Calculated properties

According to DFT (r2SCAN), the Ru_Ag defect in monoclinic Ag2CO3 (1 out of 12) (remark: doubtful: differences from other cells or methods may come from unequal k-meshes, smearings or other settings) has a largest spin moment on one atom of 1.903 μB.

At the optB88-vdW level, the Ag_In defect in ScRhCoIn in F-43m (1 out of 8) shows a density of states within about 0.4 eV of the Fermi level of 0.580 states/eV per atom.

According to DFT (r2SCAN), the Ga_Al defect (next to 4 Al and 12 Fe) in ScFe8Al3 in P3m1 (1 out of 9) has a lattice constant a of 4.865 Å, a lattice constant c of 7.849 Å, a mean distance from the doped site to its 16 nearest neighbours of 2.863 Å and a change in volume per atom of 0.187 %.

According to PET-OMat-S (machine-learned potential), a neutral Bi vacancy in Hf3Zr3GaBi2 in P-62m (27-atom cell, from the pure elements) has a formation energy of 3.14 eV.

According to hybrid DFT (HSE06), a (110)-oriented surface of SrGeN2 in I-42d (6.0 Å thin film) has a surface energy of 1.09 J/m².

According to rev-vdW-DF2, an atomically thin sheet of TiSe2 in P63/mmc (3-layer) has a work function of 5.59 eV.

At the r2SCAN+rVV10+SOC level, the Pb_Bi defect in Ti4MoBi in C2/m (1 out of 6) shows a density of states within about 0.4 eV of the Fermi level of 0.780 states/eV per atom.

At the MACE-MPA-0 (machine-learned potential) level, Sr3Hf3HO8 in I4 (far pair) (remark: doubtful: the cell's symmetry or starting geometry may have kept it from a lower structure) shows an interaction energy of the pair (negative for attraction) of 1.019 eV.

According to DFT (PBEsol), a (110)-oriented surface of SiSn in Pnnm (H-capped slab of thickness 9.8 Å) has an ionization potential of 4.73 eV.

At the hybrid DFT (HSE06) level, the Y_Sc defect in a sheet of ScI3 (1 out of 8) shows an ionization potential of 7.00 eV.

At the DFT (r2SCAN) level, the Ni_Pt defect (next to 8 Pt and 4 V) in V2Pt3 in I4/mmm (1 out of 15) shows a lattice constant a of 2.696 Å, a lattice constant c of 19.38 Å, a mean distance from the doped site to its 12 nearest neighbours of 2.710 Å and a change in volume per atom of -1.218 %.

At the rev-vdW-DF2 level, the Vac_Mo⁰ defect (next to 3 S and 3 Se) in Ti2Mo2S5Se3 in P3m1 (supercell of 36 atoms) shows a density of states within about 0.4 eV of the Fermi level of 0.468 states/eV per atom.

According to BEEF-vdW, a (010)-oriented surface of orthorhombic CoSe2 in Pnnm (17.2 Å thin film) has a work function of 5.42 eV.

According to vdW-DF3-opt2, a (0001)-oriented surface of Bi2S3 in R-3c (12.4 Å thin film) has an ionization potential of 5.00 eV.

At the MACE-MPA-0 (machine-learned potential) level, Hg4Pd5 in I4/mmm shows an elastic constant C44 of 37.12 GPa, a highest zone-centre vibration of the computed cell of 159.2 cm⁻¹, a Poisson's ratio (Hill average) of 0.367, a longitudinal speed of sound in a polycrystal of 3.115 km/s, a transverse speed of sound in a polycrystal of 1.429 km/s and an elastic Debye temperature of 182.4 K.

At the DFT (r2SCAN) level, the (001) surface of SrAuP in P213 (6.5 Å film) shows an electron affinity of 3.43 eV.

According to DFT (r2SCAN), the Pt_Ag defect in Ba4Rh2Ag in I-42d (1 out of 4) has a substitution energy of -1.29 eV.

At the hybrid DFT (HSE06) level, the S_Se defect in a sheet of Mg2SeI2 (1 out of 7) shows an electron affinity of 3.25 eV.

At the DFT (PBEsol) level, the Cd_Mn defect in Mn2FeGe in P4/mmm (1 out of 16) shows a lattice constant a of 3.654 Å, a lattice constant c of 3.574 Å, a mean distance from the doped site to its 12 nearest neighbours of 2.643 Å and a change in volume per atom of 2.601 %.

According to PET-OMat-S (machine-learned potential), the Va_V⁰ defect (site 9 of 9) in V9S8 in P1 (34-atom supercell, V-rich conditions) has a formation energy of 1.66 eV.

According to DFT (r2SCAN), a thin (10-10)-oriented layer of Mg3Ir2PdIn3 (thickness ≈ 13 Å, indices referred to the ordered cell) has a density of states within about 0.2 eV of the Fermi level of 0.389 states/eV per atom.

According to rVV10, an atomically thin sheet of Hf2VSnSe8 in P2/m (1L nanosheet) (remark: not the ground state) has a net magnetic moment of 0.08 μB per atom.

At the r2SCAN-L level, the Bi_Sb defect in Ni3Sb in Pm-3n (1 out of 8) (remark: doubtful: it includes the strain energy of another functional's geometry) shows a substitution energy of 1.06 eV.

According to BLYP, the Pb_Sb defect in CoNi2Sb in P4/mmm (1 out of 8) has a density of states within about 0.4 eV of the Fermi level of 0.945 states/eV per atom.